| Compound | Case | Method | Remark | Decadic logarithm of k∞ in s⁻¹ at a temperature of 200 °C | Decadic logarithm of k∞ in s⁻¹ at a temperature of 300 °C | Decadic logarithm of k∞ in s⁻¹ at a temperature of 400 °C |
|---|---|---|---|---|---|---|
| the gas-phase reaction Ti(NiPr2)(OMe)3 → TiH(OMe)3 + iPrN=CMe2 | - | transition-state theory on CCSD(T)//PBE0-D3(BJ) | not checked against measurements | -7.2 | -3.6 | -1.1 |
| gas-phase reaction TiCp(OMe)3 → TiCpH(OMe)2 + HCHO | - | transition-state theory on CCSD(T)//PBE0-D3(BJ) | not checked against measurements | -12.8 | -8.3 | -5.1 |
| gas-phase reaction GaH2(NHtBu) → GaH + tBuNH2 | - | transition-state theory on ωB97M-V//PBE0-D3(BJ) | not checked against measurements | -14.3 | -9.4 | -6.0 |
| gas-phase reaction BH2(OMe) → BH3 + HCHO | - | transition-state theory on ωB97M(2)//ωB97M-V | not checked against measurements; the saddle lies below the separated products | -12.6 | -7.9 | -4.6 |
| gas-phase reaction V(NtBu)(OtBu)3 → V(NtBu)(OH)(OtBu)2 + Me2C=CH2 | - | transition-state theory on PBE0-D3(BJ) | not checked against measurements | -9.7 | -5.5 | -2.5 |
| gas-phase reaction InH2(hmds) → InH + SiMe3(NHSiMe3) | hmds: bis(trimethylsilyl)amido | transition-state theory on r²SCAN-D4//PBE0-D3(BJ) | not checked against measurements | -5.2 | -2.0 | 0.3 |
| the gas-phase reaction BCl2(OEt) → BCl2(OH) + C2H4 | - | transition-state theory on r²SCAN-D4//PBE0-D3(BJ) | not checked against measurements | -12.1 | -7.5 | -4.4 |
| gas-phase reaction SiH3(NEt2) → SiH3(NHEt) + C2H4 | - | transition-state theory on PBE0-D3(BJ) | not checked against measurements | -18.1 | -12.6 | -8.7 |
| the gas-phase reaction MoO2HBr → MoO2 + HBr | - | transition-state theory on r²SCAN-D4//PBE0-D3(BJ) | not checked against measurements; the saddle lies below the separated products; the products need a change of spin | -18.2 | -12.0 | -7.7 |
| gas-phase reaction SiH2(NMe2)2 → SiH3(NMe2) + MeN=CH2 | - | transition-state theory on ωB97M-V//PBE0-D3(BJ) | not checked against measurements | -20.0 | -14.2 | -10.2 |
| gas-phase reaction SnH3I → SnH2 + HI | - | transition-state theory on PBE0-D3(BJ) | not checked against measurements; the saddle lies below the separated products | -4.6 | -1.4 | 0.9 |
| gas-phase reaction Al(OtBu)3 → Al(OH)(OtBu)2 + Me2C=CH2 | - | transition-state theory on r²SCAN-D4//PBE0-D3(BJ) | not checked against measurements | -11.1 | -6.6 | -3.5 |